## spinel CoCr2O4 in Fd-3m, -0.8% biaxial strain in the (001) plane
PBEsol results
largest local spin magnetic moment μ_spin: 2.728 μ_B
strain-induced change in total energy: 1.053 meV per atom
average in-plane stress (σxx + σyy)/2 (tensile > 0): -1.867 GPa